DFT results

We ran ωB97X-D3(BJ) on the product complex of the gas-phase protolysis Rh(Me-amd)(CO)2 + PH3 → Rh(PH2)(CO)2 + HMe-amd (singlet; HMe-amd: N,N'-dimethylacetamidine, Me-amd: N,N'-dimethylacetamidinate) and found that its interatomic distance R(Rh-N) for the bond cleaved during the reaction is 2.12 Å, its Mayer bond order of the reaction's scissile Rh–N bond is 0.33, its interatomic distance R(H-P) for the bond cleaved during the reaction is 2.97 Å, its Mayer bond order of the reaction's scissile H–P bond is 0.00, its Rh–P distance (bond formed in the reaction) is 2.36 Å and its Rh-P Mayer bond order (bond formed by the reaction) is 0.86. When the product complex of the gas-phase ligand exchange Rh(Me-amd)(CO)2 + Si2H6 → RhH(CO)2 + CH3NC(CH3)N(CH3)SiH2SiH3 (singlet; Me-amd: N,N'-dimethylacetamidinate) is calculated with ωB97X-D3(BJ), the interatomic distance R(Rh-N) for the bond cleaved during the reaction is 3.28 Å, the Mayer bond order of the reaction's scissile Rh–N bond is 0.00, the interatomic distance R(Si-H) for the bond cleaved during the reaction is 3.73 Å, the Mayer bond order of the reaction's scissile Si–H bond is 0.00, the Rh–H distance (bond formed in the reaction) is 1.59 Å and the Rh-H Mayer bond order (bond formed by the reaction) is 0.87.